triclinic W6CoRh5 (P1) / MACE-MPA-0 (machine-learned potential) / cell volume per atom: 14.6 Å^3/atom
monoclinic NaLiZnO2 (C2/m), (1 0 0) face, 10.5 Å film / PBEsol / EA: 2.23 eV
cubic Pt3In7 (Im-3m), Mn_Pt, 1 in 12 / HSE06 (remark: doubtful: it includes the strain energy of another functional's geometry) / ΔE_sub: 2.43 eV
orthorhombic Si2CGe (Pmm2), Sn_Si (site 6 of 6), 1 in 24 / PBEsol / electronic density of states near the Fermi level (within about 0.4 eV): 0.183 states/eV per atom
hexagonal ordered ScSe0.25S0.75 (P63/mmc), neutral V_S (site 2 of 2), 48-atom cell / PBEsol / electronic density of states near the Fermi level (within about 0.4 eV): 0.469 states/eV per atom
tetragonal barium thioaluminate (P4/nbm) / rev-vdW-DF2 (remark: doubtful: it includes the strain energy of another functional's geometry) / formation energy from the elements: -1.66 eV atom⁻¹
cubic SiC2N4 (Pn-3m), Re_Si, 1 in 8 / PBEsol / cell spin magnetic moment: 1 μ_B / highest spin moment of any atom: 0.325 μ_B
monoclinic MgAu2F8 (C2/m) / PET-MAD-S 1.6+D3(BJ) (machine-learned potential) / formation energy from the elements: -1.89 eV atom⁻¹
Sr2NiCuAs2 (P-6m2) / LDA (remark: doubtful) / electronic density of states near the Fermi level (within about 0.4 eV): 0.407 states/eV per atom
trigonal SrLaCu2Sb2 (P-3m1), (11-20) face, 6.6 Å film / PBEsol / workfunction: 3.40 eV
tetragonal TaPt (P4/nmm), (1 1 0) face, 7.1 Å film / PBEsol (remark: doubtful) / electronic density of states near the Fermi level (within about 0.2 eV): 0.744 states/eV per atom
tetragonal Ba3Fe2SnO9 (P4/mmm), neutral V_Ba (site 2 of 2), 30-atom cell / PBEsol+DMFT / largest long-lived d-shell local moment in the paramagnetic state: 3.502 μ_B / max. d-shell μ_inst: 3.701 μ_B
trigonal Sc2Au3In (P-3m1), (10-10) face, 8.2 Å film / HSE06 (remark: doubtful: it includes the strain energy of another functional's geometry) / surface energy: 1.16 J/m^2
orthorhombic NbMoPt4 (Pmmm), (1 1 0) face, 9.1 Å film / WC (remark: doubtful: it includes the strain energy of another functional's geometry) / surface energy: 2.41 J/m^2
rhombohedral IrCo2Ag (R-3m), (11-20) face, 4.0 Å film / PBEsol / workfunction: 4.59 eV
hexagonal Ti10Ga3As3 (P-62m), neutral Ti_i, 48-atom cell, from the pure elements / r²SCAN+SOC (remark: doubtful: it includes the strain energy of another functional's geometry) / defect formation energy: 2.72 eV
Zr8Ir5RhCo2 (Cm) / r²SCAN+rVV10 / formation energy from the elements: -0.74 eV atom⁻¹
24R-SiC (R3m), Zn substituting for Si (site 1 of 8), 4.17% Zn / r²SCAN / cell length a: 3.087 Å / c-axis length: 60.68 Å / average distance from the dopant site to its 4 nearest neighbors: 2.049 Å / ΔV_atom/V_atom: 0.929 %
trigonal PdNiIn3 (P-3m1), (10-10) face, 11.5 Å film / HSE06 (remark: doubtful: it includes the strain energy of another functional's geometry) / surface energy: 1.25 J/m^2
Ca4Zn3In (I4/mmm), neutral Zn vacancy (site 2 of 2), 32-atom cell / PBEsol / electronic density of states near the Fermi level (within about 0.4 eV): 0.687 states/eV per atom
Cd6Se5Te (P31m), (10-10) surface, 6.5 Å film / r²SCAN / EA: 3.82 eV
Pb2Sn2SeTe3 (C2/m) / HSE06 / computed electronic band gap: 0.55 eV
hexagonal Mo2Ga2C (P63/mmc) / WC / electronic density of states near the Fermi level (within about 0.4 eV): 0.435 states/eV per atom
tetragonal Mn2AlSi (I4/mmm) / r²SCAN / computed electronic band gap: 0.00 eV
rhombohedral MgLaPt4Al2 (R-3m), Cd_Al, 1 in 8 / r²SCAN+SOC / electronic density of states near the Fermi level (within about 0.4 eV): 0.373 states/eV per atom
hexagonal TiNb2N3 (P-6m2), (11-20) face, 5.8 Å film / PBEsol / computed electronic band gap: 0.00 eV
tetragonal FeCo2Pt3Ni2 (P4mm), Au_Co (next to 4 Co and 8 Pt), 25% Au / r²SCAN / electronic density of states near the Fermi level (within about 0.4 eV): 0.750 states/eV per atom / spin polarisation in the vicinity of the Fermi level: -56.80 % / cell spin magnetic moment: 17.66 μ_B / highest spin moment of any atom: 3.074 μ_B
B2NP (P-4m2) / BEEF-vdW / lowest zone-centre optic mode frequency (negative when imaginary): 261.4 cm-1
Li4SrBi2 (R-3m), neutral Bi vacancy, 49-atom cell / HSE06 / highest spin moment of any atom: 0.011 μ_B
orthorhombic selenium monosulfide (P212121), N_S (site 2 of 2), 1 in 16 / HSE06+D3(BJ) / ΔE_sub: 2.74 eV
monoclinic ordered W0.25Mo0.75 (P2/m), Mn_W, 1 in 8 / PBEsol / electronic density of states near the Fermi level (within about 0.4 eV): 0.661 states/eV per atom / spin polarisation in the vicinity of the Fermi level: 7.75 % / cell spin magnetic moment: 1.933 μ_B / highest spin moment of any atom: 2.063 μ_B
orthorhombic Ag2Te3 (Immm) / PET-MAD-S 1.6 (machine-learned potential) / cell volume per atom: 28.9 Å^3/atom